Computed values

HSE06 + SOC run on interface of MgₓZn₁₋ₓO (x = 0.25) with ZnO, (0001) orientation, at the in-plane lattice constant of GaN (remark: this method failed a lab check: barrier for holes) finished: ΔE_v (Mg₀.₂₅Zn₀.₇₅O relative to ZnO) = -0.225 eV
HSE06 with r²SCAN's spin-orbit shift run on PtTeSe on Mo0.25W0.75S2 finished: calculated band gap E_g of Mo₀.₂₅W₀.₇₅S₂ = 2.05 eV, calculated band gap E_g of PtTeSe = 1.13 eV